Calculated properties

compound; space group; theory; volume [Å³/atom]
tetragonal V₄Tc; #87; r2SCAN; 13.3
monoclinic In₁₈GeSb₆S₃₅; #6; HSEsol; 23.2
monoclinic CuCdGeO₄; #14; HSE06; 12.6
Rh2W3O12; Cmm2; r2SCAN; 11.5